First-principles data

Compound & Symmetry & System & Method & Remark & ²⁷Al isotropic hyperfine coupling constant [MHz] & b(²⁷Al) = (A$_{∥}$ − A$_{iso}$)/2 [MHz] \\
\hline
AlN & - & V$_{\mathrm{N}}$–Ga$_{\mathrm{Al}}$ complex, charge +2, spin 1/2, about Cs symmetry, nucleus: Al with 4 N at 1.87 to 1.91 Å, 3.02 Å from the atom with the most spin, mean of 2 alike & DD-PBE0 on HSE06 geometries & rough, as it's sensitive to the k-mesh; the isotropic part lacks core polarization & 9.46 & 0.70 \\
alpha-Al$_{2}$O$_{3}$ & R$\bar{3}$c, #167 & H$_{\mathrm{i}}$–Zr$_{\mathrm{Al}}$ complex, charge -2, spin 1, about C3 symmetry, nucleus: Al with 6 O at 1.83 to 2.02 Å, 3.44 Å from the atom with the most spin, mean of 3 alike & DD-PBE0 on HSE06 geometries & the isotropic part lacks core polarization & 5.60 & 0.52 \\